monoclinic SrB₂F₈ (C2/m, monoclinic)
functional: r²SCAN
a-axis length: 11.89 Å
b-axis length: 4.893 Å
lattice constant c: 4.645 Å

tetragonal HfZrCSi (P4/mmm, tetragonal), (110) facet, 12.5 Å thick film
functional: GGA-PBEsol
surface energy: 1.07 J/m2

MgZn4CdHg4Se4Te6 (P1)
functional: PBEsol+D3
remark: doubtful: it includes the strain energy of another functional's geometry
heat of formation: -0.34 eV/atom

cubic Ti₆Ga₂C (Fm3̄m, cubic)
functional: r²SCAN
electronic DOS in a window of about ±0.4 eV centered on the Fermi energy: 0.898 states/eV per atom
spin polarization near the Fermi level: -12.09 %
maximum local spin moment: 0.327 Bohr magnetons

orthorhombic In₂HfO₅ (Cmcm, orthorhombic), (001) facet, 5.4 Å thick film
functional: HSE
EA: 3.40 eV

MgCd5S6 (R3), Cu substituting for Cd (site 3 of 3), 1 in 20
functional: HISS
remark: doubtful
calculated largest E_g near the Fermi energy: 1.689 eV

Hf3Ni2Ge4 (C2/m)
functional: GGA-PBEsol
volume per atom: 15.8 Å^3/atom

K3Cu3As2 (R-3m), neutral Cu-on-As antisite, 32-atom cell, from the pure elements
functional: MS2
remark: doubtful: it includes the strain energy of another functional's geometry
formation enthalpy: 3.39 eV

orthorhombic Ir₆Zn₅Ge (Cmmm, orthorhombic), (010) facet, 6.4 Å thick film
functional: r2SCAN+SOC
remark: doubtful: it includes the strain energy of another functional's geometry
surface energy: 1.94 J/m2

rhombohedral TaVMo₂O₁₁ (R3m, rhombohedral), nanosheet, 2 ML
functional: rev-vdW-DF2
remark: doubtful
E_vac − E_VBM: 8.92 eV

HfTiZr8In2 (C2/m)
functional: GGA-PBEsol
heat of formation: -0.14 eV/atom

Sr4Pd3AuZn4 (Pm)
functional: DFT-LDA
electronic DOS in a window of about ±0.4 eV centered on the Fermi energy: 0.447 states/eV per atom

rhombohedral La₃Ag₂Al₇ (R3̄m, rhombohedral), neutral point defect V_La (20-fold site), supercell size: 48 atoms
functional: MS1
electronic DOS in a window of about ±0.4 eV centered on the Fermi energy: 0.420 states/eV per atom

rhombohedral Ga₂Al₂N₃P (R3m, rhombohedral), (112̄0) facet, 4.9 Å thick film
functional: HISS
calculated energy band gap: 2.14 eV

Tl2ReBr6 (C2/m)
functional: SCAN
remark: not the ground state
CBM effective mass: 0.83 m0

CaIrO3-type MnGeO₃
functional: GGA-PBEsol
remark: not the ground state
maximum local spin moment: 4.447 Bohr magnetons
experiment: MnGeO3 (orthorhombic, Pbca): ordered moment = 4.37 μB (for Mn, 1.1 K, Mn I site)